Q: What does rMS-RPBEl give for monoclinic ordered Hg₀.₂₅Zn₀.₇₅S [No. 8]?
A: The volume is 22 Å³ per atom.

Q: What does LDA give for trigonal ordered In₀.₅Ga₀.₅Sb₀.₇₅As₀.₂₅ [No. 156] ((0001)-plane biaxial strain: +1.5%)?
A: The volume is 30 Å³ per atom.

Task: estimate the HSE06 result for tetragonal GaNi₂CaSi [No. 107].
Answer: calculated band gap 0.0 eV

Task: estimate the HSE06 result for orthorhombic ordered In₀.₅Al₀.₅P₀.₇₅As₀.₂₅ [No. 38].
Answer: calculated band gap 2.1 eV

Task: estimate the PET-OMat-S (machine-learned potential) result for trigonal B₄Al₂PSb₅ [No. 156].
Answer: bulk modulus 80 GPa

Q: What does PET-MAD-S 1.6 (machine-learned potential) give for monoclinic SnHgCu₂Se₂STe [No. 8]?
A: The transverse speed of sound in a polycrystal is 1.769 km/s and the elastic Debye temperature is 202.0 K.

Task: estimate the PBEsol result for rhombohedral MoZn₃O₆ [No. 146] ((0001)-plane biaxial strain: +2%).
Answer: energy relative to the unstrained cell 4.726 meV/atom

Task: estimate the mBEEF result for CdAlAsSe [R3m].
Answer: energy of formation -0.7 eV per atom

Q: What does MACE-MPA-0 (machine-learned potential) give for cubic TaGaBa₂O₆ [No. 225]?
A: The bulk modulus is 146 GPa.

Q: What does HSE06 give for Zn4STe3 [Amm2] (remark: without LO-TO splitting)?
A: The top optical phonon is 261 cm⁻¹.

Task: estimate the PBEsol result for tetragonal GaCu₂Si [No. 123].
Answer: energy of formation 0.0 eV per atom

Q: What does SevenNet-l3i5 (machine-learned potential) give for ScAuF6 [R-3] (remark: without LO-TO splitting)?
A: The top optical phonon is 521 cm⁻¹.

Task: estimate the r2SCAN result for CaScLi2Ga2 [P-3m1] (+3% biaxial strain in the (0001) plane).
Answer: lowest optical phonon at the zone centre (negative if imaginary) 76.46 cm⁻¹

Task: estimate the r²SCAN+D3(BJ) result for CdI2-type HfSe₂ ((0001)-plane biaxial strain: -3.6%).
Answer: volume 24 Å³ per atom

Q: What does SevenNet-l3i5 (machine-learned potential) give for KRbNaInF6 [F-43m]?
A: The energy of formation is -2.8 eV per atom.

Task: estimate the HSE06 result for tetragonal Al₂Au₂Y [No. 139].
Answer: calculated band gap 0.0 eV